First-principles data

r²SCAN gives TlAgTe2 (space group #122) (same cell size and shape as AgInTe2) an average nearest-neighbour interatomic distance of 2.779 angstrom and an average Tl-site bond length (4 nearest neighbors) of 2.867 angstrom. GGA-PBEsol predicts that CsRb2AsO4 (space group I-42m) has an E_form of -1.67 eV per atom. HSE gives TeS2 (space group #92) a calculated density of 3.830 g/cm³, an average nearest-neighbour interatomic distance of 2.364 angstrom, an a of 6.115 angstrom, a cell length c of 8.893 angstrom and an average S-site bond length (2 nearest neighbors) of 2.516 angstrom. SevenNet-l3i5+D3(BJ) (machine-learned potential) gives NaMgYI6 (space group P312) a Hill shear modulus of 7.81 GPa, a polycrystalline Young's modulus (Hill) of 20.89 GPa, a second-order elastic constant C11 of 34.86 GPa, a second-order elastic constant C12 of 18.44 GPa, a second-order elastic constant C13 of 14.80 GPa and a second-order elastic constant C33 of 28.24 GPa. GGA-PBEsol gives Co2Fe3 (space group #164) (biaxially strained by -3% in the (0001) plane) a density of states within about 0.2 eV of the Fermi energy of 0.683 states/eV per atom, a spin polarization near the Fermi level of -46.02 %, a largest atomic spin magnetic moment of 2.698 μ_B, an E_strained − E_unstrained of 24.20 meV per atom and an average in-plane stress (tensile positive) of -10.53 GPa. EV93 gives orthorhombic perovskite MoSrO3 (space group #74) (biaxially strained by +0.8% in the (001) plane) a density of states within about 0.4 eV of the Fermi energy of 0.396 states/eV per atom. r²SCAN gives Bi2ZrSb (space group #36) an elastic Debye temperature θ_D of 217.8 K. r²SCAN predicts that BiLa (space group #123) (pressure: 4.5 GPa) (remark: doubtful) has a mean Fermi velocity ⟨v_F⟩ of 3.830 10⁵ m/s.